Computed values

a collision-limit estimate on PBE0-D3(BJ) run on the gas-phase reaction As(SH)3 → As(SH)2 + SH (remark: not checked against measurements) finished: log₁₀ of the upper-bound high-pressure-limit rate coefficient in s⁻¹ at 200 °C = -8.4, log₁₀ of the upper-bound high-pressure-limit rate coefficient in s⁻¹ at 300 °C = -3.8, log₁₀ of the upper-bound high-pressure-limit rate coefficient in s⁻¹ at 400 °C = -0.6
r²SCAN run on amorphous 1:1:2 indium-gallium-zinc oxide, Zn atom (bonded to 5 O at 2.01 to 2.17 Å), sample 1, generated by quenching, no defect introduced (remark: such values missed their lab check; a learned potential made the glass; the sign means little, as η is near 1) finished: ⁶⁷Zn quadrupole coupling C_Q (eQV_zz/h) = -16.9 MHz, quadrupolar asymmetry parameter η_Q = 0.91
r²SCAN run on layered hexagonal (held flat) AlN with Sc on 41.7% of the cation sites, with the dopants filling whole columns along c, stress-free, Al28Sc20N48 cell (remark: not checked against measurements) finished: E − E_wz = 83.8 meV per formula unit
r2SCAN on r2SCAN+rVV10 geometries run on pristine Si0.5Ge0.5(100) with buckled dimers in a p(2×2) arrangement, O atom (bonded to C, and to Si of the surface) of intact adsorbed acetic acid, coverage = 0.82/nm2 (remark: one random arrangement of the alloy) finished: Bader atomic charge q(O) in the electronic ground state = -1.36 e
r²SCAN run on wurtzite AlN with Si on 18.8% of the cation sites and compensating vacancies on 6.25% of the cation sites, stress-free, one quasi-random Al36Si9N48 cell finished: ε_11^S (static, ⊥ c) = 7.96, ε_∥(0) for E ∥ c at fixed strain = 9.76
DD-PBE0 on r2SCAN geometries run on an extra Rb atom in amorphous Si3N4, charge +1, Fermi level at mid-gap, mean over cells' lowest sites (remark: not checked against measurements; a learned potential made the glass; the guest binds to a flaw of the glass in some cells; the glass settled further in some cells) finished: solution energy relative to a free Rb atom = -0.76 eV
ωB97M(2)//PBE0-D3(BJ) run on the gas-phase reaction Ti(NMe2) → Ti + NMe2 (remark: not checked against measurements; a ground state's spin is unsure) finished: bond dissociation enthalpy at 298 K = 273.6 kJ mol⁻¹
r2SCAN+rVV10 run on t-HfO2 (001) slab in vacuum (P42/nmc, 6 cation layers), hkl in the 3.6 × 3.6 × 5.2 Å cell setting, NH-for-O substitution at 1 per 25 Å² on each face (remark: not checked against measurements; it may have no barrier to the lower form; only metastable) finished: mean d(M–NH) for surface NH bonded to 2 cations = 2.11 angstrom, average Bader charge of surface NH bonded to 2 cations = -1.17 e, average surface M–O_2c bond length = 2.00 angstrom, average Bader charge on surface O atoms bonded to 2 cations = -1.27 e, average surface M–O_4c bond length = 2.22 angstrom, average Bader charge on surface O atoms bonded to 4 cations = -1.33 e